Calculated properties

With DFT-r2SCAN, we obtain for an O atom (bonded to 2 In, 1 Ga and 1 Zn; 3.61 Å from the defect) at interstitial H (charge -1; as a hydroxyl; nearest metals Ga at 2.4 Å, In at 2.5 Å, Zn at 2.6 Å, In at 2.7 Å and Zn at 2.7 Å) in amorphous InGaZnO4 (cooled at 270 K/ps) (remark: not checked against measurements; a learned potential made the glass; it may ionize in a larger cell; metals trap two of the electrons, and in HSE06 such forms are almost never as stable as charge +1; includes a lasting rearrangement of the glass; without the cell's charged background, about 0.2 eV higher per unit of positive charge; with the core hole its sign may differ) an O 1s BE shift (initial state only) vs. mean O BE of the defect-free film of 0.38 eV and an initial-state chemical shift of the O 1s XPS binding energy from the same atom's defect-free value of -0.06 eV.
Calculations on an O atom (bonded to 1 In and 2 Ga; 3.15 Å from the defect) at interstitial H (charge +1; as a hydroxyl; nearest metals In at 2.4 Å, Ga at 2.5 Å, In at 2.6 Å, Ga at 3.0 Å and Ga at 3.4 Å) in amorphous In-Ga-O with In:Ga = 1:5 with DFT-r2SCAN (remark: not checked against measurements; a learned potential made the glass; without the cell's charged background, about 0.2 eV higher per unit of positive charge; with the core hole its sign may differ) yield an O 1s BE shift (initial state only) vs. mean O BE of the defect-free film of 0.21 eV and an initial-state chemical shift of the O 1s XPS binding energy from the same atom's defect-free value of 0.20 eV.
Calculations on an O atom (bonded to 3 Ga; 2.90 Å from the defect) at an O vacancy holding one H (charge +1; as H on metal; the missing O was bonded to 3 Ga; nearest metals Ga at 1.7 Å, Ga at 1.9 Å, Ga at 2.1 Å, Ga at 3.3 Å and Ga at 3.4 Å) in Ga2O3 in the amorphous phase with DFT-r2SCAN (remark: not checked against measurements; a learned potential made the glass; without the cell's charged background, about 0.2 eV higher per unit of positive charge; with the core hole its sign may differ) yield an O 1s BE shift (initial state only) vs. mean O BE of the defect-free film of 0.12 eV and an initial-state chemical shift of the O 1s XPS binding energy from the same atom's defect-free value of 0.04 eV.
Calculations on an O atom (neighbours Zn at 1.91 Å (which has 4 O), Zn at 1.94 Å (4 O), In at 2.01 Å (5 O); 3.25 Å from the defect) at an O vacancy (charge +2; the missing O was bonded to 1 In, 1 Ga and 1 Zn; nearest metals Zn at 2.2 Å, In at 2.2 Å, Ga at 2.3 Å, Zn at 3.3 Å and In at 3.4 Å) in amorphous In-Ga-Zn oxide (In:Ga:Zn = 4:2:3) with DFT-r2SCAN (remark: not checked against measurements; a learned potential made the glass; without the cell's charged background, about 0.2 eV higher per unit of positive charge; with the core hole its sign may differ) yield an O 1s BE shift (initial state only) vs. mean O BE of the defect-free film of -0.90 eV and an initial-state chemical shift of the O 1s XPS binding energy from the same atom's defect-free value of -1.37 eV.
Calculations on an O atom (of a hydroxyl; neighbours Ga at 1.97 Å (which has 4 O), Zn at 1.98 Å (4 O); H at 0.979 Å; 0.98 Å from the defect) at interstitial H (charge +1; as a hydroxyl; nearest metals Zn at 2.3 Å, Ga at 2.4 Å, Ga at 2.8 Å, Zn at 3.0 Å and Zn at 3.1 Å) in amorphous Ga-Zn-O with Ga:Zn = 1:2 with DFT-r2SCAN (remark: not checked against measurements; a learned potential made the glass; includes a lasting rearrangement of the glass; without the cell's charged background, about 0.2 eV higher per unit of positive charge; with the core hole its sign may differ) yield an O 1s BE shift (initial state only) vs. mean O BE of the defect-free film of 0.79 eV and an initial-state chemical shift of the O 1s XPS binding energy from the same atom's defect-free value of 1.47 eV.
Calculations on an O atom (bonded to 1 Ga and 2 Zn; to 1 Ga and 3 Zn without the defect; 2.60 Å from the defect) at interstitial H (charge +1; as a hydroxyl; nearest metals Zn at 2.4 Å, Zn at 2.5 Å, Zn at 2.6 Å, Zn at 2.8 Å and Zn at 2.9 Å) in amorphous In-Ga-Zn-O (In:Ga:Zn = 1:3:6) with DFT-r2SCAN (remark: not checked against measurements; a learned potential made the glass; includes a lasting rearrangement of the glass; without the cell's charged background, about 0.2 eV higher per unit of positive charge; with the core hole its sign may differ) yield an O 1s BE shift (initial state only) vs. mean O BE of the defect-free film of 0.06 eV and an initial-state chemical shift of the O 1s XPS binding energy from the same atom's defect-free value of -0.09 eV.
Calculations on an O atom (bonded to 3 In and 1 Ga; to 2 In and 1 Ga without the defect; 3.36 Å from the defect) at an O vacancy holding two H (charge +2; as one H on metal and a hydroxyl; the missing O was bonded to 2 In and 1 Ga; nearest metals Ga at 1.9 Å, In at 2.3 Å, In at 2.3 Å, Ga at 3.6 Å and In at 3.7 Å) in amorphous In-Ga-O with In:Ga = 1:1 with DFT-r2SCAN (remark: not checked against measurements; a learned potential made the glass; without the cell's charged background, about 0.2 eV higher per unit of positive charge; with the core hole its sign may differ) yield an O 1s BE shift (initial state only) vs. mean O BE of the defect-free film of 0.10 eV and an initial-state chemical shift of the O 1s XPS binding energy from the same atom's defect-free value of 0.40 eV.
Calculations on an O atom (of a hydroxyl; neighbours Ga at 1.92 Å (which has 4 O), Zn at 2.09 Å (4 O), Zn at 2.14 Å (4 O); H at 1.004 Å; 1.0 Å from the defect) at interstitial H (charge +1; as a hydroxyl; nearest metals Ga at 2.5 Å, Zn at 2.5 Å, Zn at 2.5 Å, Zn at 2.6 Å and Zn at 2.9 Å) in amorphous In-Ga-Zn-O (In:Ga:Zn = 1:1:4) with DFT-r2SCAN (remark: not checked against measurements; a learned potential made the glass; without the cell's charged background, about 0.2 eV higher per unit of positive charge; with the core hole its sign may differ) yield an O 1s BE shift (initial state only) vs. mean O BE of the defect-free film of 1.40 eV and an initial-state chemical shift of the O 1s XPS binding energy from the same atom's defect-free value of 1.89 eV.